Formula  Symmetry  Case  Method  Remark  Surface energy γ [J m-2]
TiNbGe  I4/mmm  (001) surface, 14.2 Å film  PBEsol  -  1.69
TaNbSn  I4mm  (100) surface, 7.0 Å film  r2SCAN+SOC  -  2.27
NbAlO4  C2/c, monoclinic  (010) face, 10.1 Å film  r2SCAN  -  1.68
MnK2H6  Fm-3m, cubic  (110) face, 5.7 Å film  r2SCAN+SOC  doubtful: it includes the strain energy of another functional's geometry  0.22
HfFeGe  P4/nmm  (001) surface, 12.4 Å film  r2SCAN  -  1.12
LuNaO2  R-3m, rhombohedral  (10-10) face, 3.8 Å film  HSE06  doubtful: it includes the strain energy of another functional's geometry  1.35
AlCu2TeSe2  Cmc21, orthorhombic  (110) face, 11.9 Å film  HSE06  doubtful: it includes the strain energy of another functional's geometry  0.35
SnAg4Sb  P4/mmm, tetragonal  (110) face, 10.5 Å film  PBEsol  -  0.47
CuTaGe  Pnma, orthorhombic  (001) face, 11.1 Å film  PBEsol  -  2.18
ZnPtRhTi  I-4m2, tetragonal  (100) face, 8.0 Å film  PBEsol  -  2.43
ordered Ga0.6Al0.4P  Imm2, orthorhombic  (100) face, 3.9 Å film  HISS  doubtful: it includes the strain energy of another functional's geometry  0.78
ordered Hg0.6Zn0.4Te  C2, monoclinic  (100) face, 15.0 Å film  HSE06  -  0.39
Cu2Al  P-3m1  (10-10) surface, 14.2 Å film  r2SCAN  doubtful: the cells may differ in a second way, such as a distortion that only some of them made, so their differences needn't come from the stated change  1.65
Cu2YLaO4  P-3m1, trigonal  (11-20) face, 7.3 Å film  PBEsol  -  0.78
WCaBa2O6  C2/m, monoclinic  (010) face, 8.8 Å film  PET-OMat-S (machine-learned potential)  -  0.97
Ag3PtMg2O6  C2/m, monoclinic  (100) face, 7.6 Å film  LDA  doubtful: it includes the strain energy of another functional's geometry  1.15
HgZn2SSe2  Imm2  (010) surface, 6.1 Å film  HSE06  -  0.34
PdRb2H4  P42/mnm, tetragonal  (100) face, 5.8 Å film  HISS  doubtful: it includes the strain energy of another functional's geometry  0.19
WO2  Fm-3m, cubic  (110) face, 5.2 Å film  r2SCAN  -  1.63
Sc2Se3  Fddd, orthorhombic  (010) face, 8.0 Å film  PET-OMAD-S (machine-learned potential)  -  0.48
YScO3  Pnma  (001) surface, 8.1 Å film  TM  doubtful: it includes the strain energy of another functional's geometry  1.62
RuNb3  Cmcm, orthorhombic  (110) face, 10.4 Å film  mBEEF  doubtful: it includes the strain energy of another functional's geometry  2.86
AuCs2H5  I4mm, tetragonal  (100) face, 6.2 Å film  r2SCAN  -  0.15
YLaSeS  R3m, rhombohedral  (11-20) face, 12.1 Å film  LDA  doubtful: it includes the strain energy of another functional's geometry  1.17